rev-vdW-DF2 run on MgPdGa (No. 187), neutral Pd vacancy (V_Pd), 36-atom cell finished: D(E) averaged from about 0.4 eV below to about 0.4 eV above EF = 0.326 states/eV per atom
HSE06 run on HfTa2Nb2C5 (No. 12) finished: D(E) averaged from about 0.4 eV below to about 0.4 eV above EF = 0.254 states/eV per atom
PBEsol run on Ca5Pd4Au (P4/mmm), neutral Ca vacancy (site 2 of 3), 40-atom cell finished: D(E) averaged from about 0.4 eV below to about 0.4 eV above EF = 0.378 states/eV per atom
vdW-DF-cx run on Cr3Si-type Mo3Pt, Ni substitutional on Pt (Ni_Pt), 1 in 8 finished: D(E) averaged from about 0.4 eV below to about 0.4 eV above EF = 1.017 states/eV per atom
PBEsol run on BaTaRuAs2 (No. 119), Ga substitutional on As (Ga_As), 1 in 10 finished: D(E) averaged from about 0.4 eV below to about 0.4 eV above EF = 0.504 states/eV per atom
r2SCAN run on Mg5RhCu4 (P4/mmm), Al substituting for Mg (site 2 of 3), 1 in 20 finished: D(E) averaged from about 0.4 eV below to about 0.4 eV above EF = 0.303 states/eV per atom
HSE06 run on MgCu2O3 (Pmmn), Ga substituting for Mg, 1 in 8 (remark: doubtful: the cells may differ in a second way, such as a distortion that only some of them made, so their differences needn't come from the stated change) finished: D(E) averaged from about 0.4 eV below to about 0.4 eV above EF = 0.215 states/eV per atom
r2SCAN run on Hf3Cu4Si4 (C2/m), Ga substituting for Si (3-fold site), 1 in 12 finished: D(E) averaged from about 0.4 eV below to about 0.4 eV above EF = 0.357 states/eV per atom
MS0 run on NiAgCu6 (No. 6), neutral interstitial B (B_i), 32-atom cell finished: D(E) averaged from about 0.4 eV below to about 0.4 eV above EF = 0.375 states/eV per atom
PBEsol run on Ti8CN3 (No. 115), neutral Ti vacancy (V_Ti) (site 1 of 4), 24-atom cell finished: D(E) averaged from about 0.4 eV below to about 0.4 eV above EF = 0.670 states/eV per atom
mBEEF run on Ti5Nb2C6N (No. 1), neutral antisite N on the C sublattice (N_C) (site 4 of 6), 28-atom cell finished: D(E) averaged from about 0.4 eV below to about 0.4 eV above EF = 0.290 states/eV per atom
LDA run on Cu3AsSe4 (No. 215), P substitutional on Se (P_Se), 1 in 16 finished: D(E) averaged from about 0.4 eV below to about 0.4 eV above EF = 0.490 states/eV per atom
PBEsol run on Co3AgCu3 (No. 186), Mn substitutional on Cu (Mn_Cu) (site 1 of 3), 5.56% Mn finished: D(E) averaged from about 0.4 eV below to about 0.4 eV above EF = 0.719 states/eV per atom, spin polarization near the Fermi level = -50.66 %, highest spin magnetic moment among all atomic sites = 3.149 μ_B
PBEsol run on B8 AlP, Ir substitutional on Al (Ir_Al), 1 in 24 finished: D(E) averaged from about 0.4 eV below to about 0.4 eV above EF = 0.176 states/eV per atom
HSE03 run on Sc4PdGa3 (No. 123), neutral Sc vacancy (V_Sc) (14-fold site), 32-atom cell finished: D(E) averaged from about 0.4 eV below to about 0.4 eV above EF = 0.449 states/eV per atom
HSE06+D3(BJ) run on WMo3S2Te6 (No. 6) finished: D(E) averaged from about 0.4 eV below to about 0.4 eV above EF = 0.210 states/eV per atom
PBEsol run on V3C2 (No. 127) finished: D(E) averaged from about 0.4 eV below to about 0.4 eV above EF = 0.505 states/eV per atom, polycrystalline shear modulus in the Voigt-Reuss-Hill approximation = 193.4 GPa, Young's modulus E in the Hill approximation = 480.0 GPa, elastic stiffness coefficient c11 = 579.0 GPa, elastic stiffness coefficient c12 = 147.7 GPa, elastic stiffness coefficient c13 = 197.5 GPa
r2SCAN run on In4Al2N5As (No. 8) finished: D(E) averaged from about 0.4 eV below to about 0.4 eV above EF = 0.065 states/eV per atom
r2SCAN run on Sc2Ru4GaAl (No. 123) finished: D(E) averaged from about 0.4 eV below to about 0.4 eV above EF = 0.956 states/eV per atom
HSE06 run on VPt5Ni6 (No. 71), neutral antisite vanadium on the Pt sublattice (site 2 of 3), 36-atom cell finished: D(E) averaged from about 0.4 eV below to about 0.4 eV above EF = 0.705 states/eV per atom
PBEsol run on Ca2Pt4GaSi3 (No. 115), neutral antisite Pt on the Si sublattice (Pt_Si) (5-fold site), 40-atom cell finished: D(E) averaged from about 0.4 eV below to about 0.4 eV above EF = 0.487 states/eV per atom
r²SCAN+D3(BJ) run on Ti6IrGe2 (No. 189), neutral Ti vacancy (V_Ti) (13-fold site), 27-atom cell finished: D(E) averaged from about 0.4 eV below to about 0.4 eV above EF = 0.996 states/eV per atom
r²SCAN+rVV10 run on MnRh6SiAs3 (No. 187), neutral Rh vacancy (V_Rh) (4-fold site), 33-atom cell finished: D(E) averaged from about 0.4 eV below to about 0.4 eV above EF = 0.444 states/eV per atom, spin polarization near the Fermi level = -5.58 %, net μ_spin per cell = 13.62 μ_B, highest spin magnetic moment among all atomic sites = 4.495 μ_B
HSE06 run on Sn2AsTe (No. 160), Ge substitutional on As (Ge_As), 1 in 7 finished: D(E) averaged from about 0.4 eV below to about 0.4 eV above EF = 0.373 states/eV per atom
PBEsol run on ZrTiTe3 (P21/m) finished: D(E) averaged from about 0.4 eV below to about 0.4 eV above EF = 0.689 states/eV per atom
r2SCAN run on Sr2Mg5In3 (C222), Ba substituting for Sr, 1 in 6 finished: D(E) averaged from about 0.4 eV below to about 0.4 eV above EF = 0.447 states/eV per atom
optPBE-vdW run on AlNbCN (No. 156) finished: D(E) averaged from about 0.4 eV below to about 0.4 eV above EF = 0.170 states/eV per atom
LDA run on LaBiRu2O6 (No. 146), neutral O vacancy (V_O) (5-fold site), 30-atom cell (remark: doubtful: the average over energy may be far from the value at the Fermi level itself, and can even change the other way) finished: D(E) averaged from about 0.4 eV below to about 0.4 eV above EF = 0.675 states/eV per atom
r2SCAN run on V3Ru (Fm-3m), neutral V vacancy (next to 8 V), 32-atom cell finished: D(E) averaged from about 0.4 eV below to about 0.4 eV above EF = 0.730 states/eV per atom
PBEsol run on Rh3Pb (No. 69) (remark: doubtful: it relaxed to a cell whose proportions differ from the given one's by over 8%) finished: D(E) averaged from about 0.4 eV below to about 0.4 eV above EF = 1.133 states/eV per atom, polycrystalline shear modulus in the Voigt-Reuss-Hill approximation = 74.39 GPa, Young's modulus E in the Hill approximation = 199.9 GPa, elastic stiffness coefficient c11 = 289.5 GPa, elastic stiffness coefficient c12 = 171.5 GPa, elastic stiffness coefficient c13 = 175.4 GPa
r²SCAN+D3(BJ) run on ScZr5N6 (No. 12) finished: D(E) averaged from about 0.4 eV below to about 0.4 eV above EF = 0.294 states/eV per atom
PBEsol run on VMo3N4 (No. 187) finished: D(E) averaged from about 0.4 eV below to about 0.4 eV above EF = 0.365 states/eV per atom